Computed values

Compound & Symmetry & Functional & Density of states N(E) averaged over approximately E$_{F}$ ± 0.4 eV [states/eV per atom] & Mixing energy relative to SrMgAg$_{2}$In$_{2}$ and SrMgAg$_{2}$Al$_{2}$ in the P$\bar{3}$m1 structure [meV/atom] \\
\hline
SrMgAg$_{2}$AlIn & C2/m & HSE06 & 0.350 & 0.703 \\